Calculated properties

[PBEsol ΔSCF on r²SCAN+rVV10 geometries] bare Ru(0001) slab, Cl atom (bonded to 3 Ru of the surface) of the adsorbed product of the step BCl3 → BCl2* + Cl*, adsorbed at a surface density of 0.99 × 10¹⁴ per cm² (remark: not checked against measurements; the product may have lower forms): chemical shift of the chlorine 2p3/2 binding energy relative to chlorine bonded to boron in BCl3 vapour, corrected by adding the work function of the adsorbate-free surface = -2.58 eV
[r²SCAN+rVV10 with HSE06 band edges] α-GeSe, interstitial copper atom (Cu_i) (remark: a lower state may be missing): highest stable charge state = 1 e, lowest charge state that is stable = -1 e